[HSE06 band edges on the r²SCAN+rVV10 line-up] short-circuited thin-film capacitor of (001)-oriented P4mm PbTiO3 contacted by the RuO2 planes of two SrRuO3(001) electrodes, tFE = 17 cation layers, PbO-terminated, cubic perovskite SrRuO3 strained to the FE lattice, sharp interfaces, single domain (remark: this method missed its lab check; a band edge is near the Fermi level in r2SCAN+rVV10, so carriers may spill into the film): Schottky barrier for electrons ΦBn (P away from the contact) = 1.83 eV, electron Schottky barrier height with polarization pointing toward the interface = 0.51 eV, EF − EV at the interface that the polarisation points away from = 1.05 eV, depth of the valence-band maximum below the electrode Fermi level (P toward the interface) = 2.37 eV
[HSE06 ΔSCF on r²SCAN+rVV10 geometries] hydroxylated m-HfO2(-111) with terminal and bridging OH coverages of 2.3 and 2.3 nm⁻², B atom (in B2H6; bonded to 3 H, and to O of the surface) of reacted B2H6 (rearranged), coverage 0.76 × 10¹⁴ cm⁻² (remark: its lab check passed, but had no case like this; other products may be lower): B 1s core-electron binding energy (CEBE) from the adsorbate-free substrate's vacuum level on a scale anchored to one measured line = 195.52 eV
[ωB97M-V/C-PCM//B3LYP-D4 with no outer waters and a literature proton hydration energy] the aqueous equilibrium [Ge(OH)2(H2O)] ⇌ [Ge(OH)3]⁻ + H⁺ (remark: the same calculation in ωB97M-V/SMD missed its lab check): negative base-10 logarithm of the acid dissociation constant at 25 °C = 6.6
[optB88-vdW//rev-vdW-DF2] SiI3CH3 adsorbed on the Si-terminated TiSi(210) surface (b < c < a) (remark: the same calculation in rev-vdW-DF2 missed its lab check on binding energies; an adsorbate has partly split; some starts fell apart, so it may be short-lived): harmonic ΔG_ads at 200 °C, 10 Pa = -0.68 eV, harmonic ΔG_ads at 300 °C, 10 Pa = -0.41 eV, harmonic ΔG_ads at 400 °C, 10 Pa = -0.15 eV
[r²SCAN+rVV10] bare (0001) face of cobalt, tetrakis(dimethylamido)hafnium adsorbed on a full inhibitor layer of aniline (bound by aniline → C6H6N* + ½ H2; 2.0 per nm²), less one molecule per cell,, lateral cell area: 1.47 nm² (remark: not checked against measurements; it binds more strongly between the inhibitors): E_ads of the molecule (negative = bound) = -1.25 eV
[HSE06] interstitial oxygen in amorphous indium gallium zinc oxide (In:Ga:Zn = 1:1:4), at a site where it rests at charge 0 as a peroxide ion, with O bonded to Zn at 1.94 Å, Zn at 1.94 Å, In at 2.54 Å, and O bonded to In at 2.12 Å, Zn at 2.21 Å (remark: a learned potential made the glass; not checked against measurements, and a related check on crystals missed; one site in one model): transition level ε(0/2-) measured from the VBM = 1.35 eV
[PBEsol on r²SCAN+rVV10 geometries] a free-standing (001) film of 2 cation layers cut from antipolar orthorhombic (Pbca) ZrO2, indexed on a 10.1 × 5.3 × 5.1 Å cell, bare (remark: not checked against measurements; the film left that phase as it relaxed, and what it became depends on the search): slab energy in excess of the bulk crystal divided by the total area of both surfaces = 1.285 J/m^2, total energy relative to the bulk m-phase (P21/c) = 1103.2 meV per cation, magnitude of the vacuum-level step across the film = 0.00 eV
[rev-vdW-DF2] an adlayer of SiCl on Rh(211), 1.07 nm² cell (remark: the surface itself rearranges): integral formation energy per adsorbate at 11.2 nm⁻² coverage, vs. SiH4(g), HCl(g) and H2(g) = -2.49 eV
[r2SCAN] a-InGaZnO4 obtained at a quenching rate of 3 K ps⁻¹, O atom (bonded to 3 In and 1 Ga; 3.82 Å from the defect) at interstitial H (charge +1; as a hydroxyl; nearest metals Zn at 2.5 Å, Zn at 2.6 Å, In at 2.7 Å, Zn at 2.9 Å and Zn at 3.0 Å) (remark: not checked against measurements; a learned potential made the glass; without the cell's charged background, about 0.2 eV higher per unit of positive charge; with the core hole its sign may differ): initial-state O 1s core-level shift (CLS) from the mean O binding energy in the defect-free film = 0.45 eV, initial-state chemical shift of the O 1s XPS binding energy from the same atom's defect-free value = 0.04 eV
[harmonic transition-state theory on r²SCAN+rVV10//rev-vdW-DF2] reaction Ti(NH3)(Cp)* → Ti(Cp)* + NH3* on N/Ti-terminated TiN(100) (remark: the same calculation in rev-vdW-DF2 missed its lab check on barriers; the saddle has no imaginary mode on a rigid slab): log10 of the rate constant of the forward reaction in s⁻¹ at 200 °C = 8.4, log10 of the rate constant of the forward reaction in s⁻¹ at 300 °C = 9.2, log10 of the rate constant of the forward reaction in s⁻¹ at 400 °C = 9.8, log10 of the reverse rate coefficient in s⁻¹ per surface site at 300 °C, for unit coverages of the reacting species = 9.2
[PBEsol] Σ21 (4-21)[11-2] symmetric tilt grain boundary in rock-salt MgO (remark: from thin grains and few k-points, so it can be tenths of an eV off): calculated forbidden gap = 3.35 eV
[rev-vdW-DF2] one Cr atom on substrate-free monolayer 1H-TaS2 with an isolated O_S point defect in the top S sublayer, adsorbed from above (remark: the same calculation in r2SCAN+rVV10 missed its lab check): height relative to the layer mid-plane (negative below) = 2.00 Å